First-principles data

HSE06 gives a 2D form of Hf₃ZrS₄Se₄ [No. 6] (N = 2 layers) a conduction band minimum below the vacuum level of 5.01 eV.
PBEsol gives Al₄GaAsSb₄ [No. 8] a formation enthalpy of -0.15 eV atom⁻¹.
PBEsol predicts that a thin (110)-oriented layer of Co₂Pd (≈7-Å-thick layer, film plane {100} in the underlying cubic frame, outermost Pd exchanged for Ir) has a work function φ of 5.13 eV.
PW91 predicts that the (11-20) surface of wurtzite MgSe [P63mc] (10.5 Å film) has a calculated energy band gap of 2.84 eV. In the lab, bulk MgSe (zinc blende, F-43m) shows a band gap of 4.05 eV (300 K).